Simulation summary

bond scission of adsorbed AlHCl2 that gives AlCl2* and H* on molybdenum (110) / optB88-vdW//rev-vdW-DF2 (remark: this method puts whole depositions too far uphill) / surface reaction energy ΔE, each adsorbate in its own cell: -0.21 eV
clean W(110), reaction [C2H3O2]* + HfCpCl3 → Cl* + [C2H3O2]Hf(C5H5)Cl2* (HfCpCl3 = trichloro(cyclopentadienyl)hafnium) at a full inhibitor layer of acetic acid (bound by AcOH → C2H3O2* + ½ H2; 7.4 per nm²), less one molecule per cell,, 1.48 nm² of surface per supercell / optB88-vdW//r²SCAN+rVV10 (remark: not checked against measurements; a product has no bond to the surface, and might desorb) / final-state energy with products adsorbed, relative to reactants at infinite separation: 0.10 eV
amorphous SiO2 surface with an OH density of 4.1 nm⁻², reaction [C2H3O2]* + MoO2Br2 → Br* + [C2H3O2]MoO2Br at a full inhibitor layer of acetic acid (bound by AcOH + OH* → C2H3O2* + H2O; 3.4 per nm²), 1.45 nm² of surface per supercell / rev-vdW-DF2//r²SCAN+rVV10 (remark: not checked against measurements; one patch of a glass that a learned potential made; the slab has a lower form) / overall energy change of reaction from isolated reactants to isolated products: 0.69 eV
native cobalt oxide, modelled as wurtzite CoO(0001) with 5.7 bridging OH/nm², reaction [C2H3O2]* + MoO2Cl2 → Cl* + [C2H3O2]MoO2Cl* at a full inhibitor layer of acetic acid (bound by AcOH + OH* → C2H3O2* + H2O; 5.7 per nm²), less one molecule per cell,, 1.40 nm² of surface per supercell / optB88-vdW//r²SCAN+rVV10 (remark: not checked against measurements; this method nearly closes the oxide's gap) / final-state energy with products adsorbed, relative to reactants at infinite separation: -0.74 eV
amorphous Si3N4 with 4.3 NH2 and 4.3 NH per nm², reaction N-H* + WOCl4 → N-WOCl3* + HCl, 1.16 nm² cell / rev-vdW-DF2//r²SCAN+rVV10 (remark: not checked against measurements; its edge-sharing tetrahedra may be unusually reactive; one patch of a glass that a learned potential made; the slab has a lower form) / final-state energy with products adsorbed, relative to reactants at infinite separation: -0.58 eV / overall energy change of reaction from isolated reactants to isolated products: -0.31 eV / net reaction energy with reactants and products at infinite separation and the surface annealed: -0.47 eV / energy of desorption of the volatile product: 0.28 eV
the reaction Al(CH3)F* → AlF* + CH3* on Al-terminated Al3Ta(110) / r²SCAN+rVV10//rev-vdW-DF2 (remark: this method puts whole depositions too far uphill) / surface reaction energy ΔE, each adsorbate in its own cell: 1.04 eV
splitting of chemisorbed SiH2Br into adsorbed SiHBr and a hydrogen adatom on Si-terminated Mo3Si(110) / RPBE//rev-vdW-DF2 (remark: not checked against measurements) / surface reaction energy ΔE, each adsorbate in its own cell: 0.13 eV
H2O2* → 2 OH* on Ir(111) / RPBE//rev-vdW-DF2 (remark: not checked against measurements) / surface reaction energy ΔE, each adsorbate in its own cell: -2.07 eV